Crystal, Space group, System, Method, Remark, Result
GaN, -, "Al diffusing interstitially, path: the lowest for long-range travel within one plane, charge +1", DFT-PBEsol, a rival form or path lies close; not checked against measurements, "lowest eigenvalue of the saddle-point elastic dipole tensor relative to the orientation-averaged ground state (positive for lattice expansion) -6.8 eV; second-largest eigenvalue of the migration dipole tensor P_sad − ⟨Pgs⟩, ground state averaged over its orientations, positive sign for dilation 0.5 eV; largest principal value of the saddle-point elastic dipole tensor relative to the orientationally averaged ground-state dipole tensor (positive for lattice expansion) 8.2 eV"
gas-phase dissociation MoCp2Cl2 → MoCpCl2 + Cp, -, -, ωB97M-V//ωB97X-D3(BJ), not checked against measurements, bond dissociation energy at 0 K 2.54 eV
amorphous InGaZnO4 cooled from the melt at 3 K/ps, -, "In atom (bonded to 5 O; 3.73 Å from the defect) at interstitial H (charge -1; as H on metal; nearest metals Zn at 1.6 Å, Zn at 1.8 Å, Ga at 3.0 Å, Zn at 3.4 Å and Zn at 3.4 Å)", DFT-r2SCAN, "not checked against measurements; a learned potential made the glass; usually not the lowest form at this charge; includes a lasting rearrangement of the glass; without the cell's charged background, about 0.2 eV higher per unit of positive charge; with the core hole its sign may differ", "initial-state contribution to the In 1s binding energy shift from the average over In atoms in the defect-free film 0.06 eV; In 1s binding energy shift without final-state effects, relative to the same atom in the absence of the defect 0.06 eV"
B2 AlRu, #221, Sn_Ru center, DFT-r2SCAN, not checked against measurements, "relaxation volume 8.5 Å³; slope of the defect formation energy versus biaxial strain in the (001) plane (tensile positive) -126 meV/%; dE_f/dε (uniaxial stress ∥ [100], tensile ε > 0) -43 meV/%"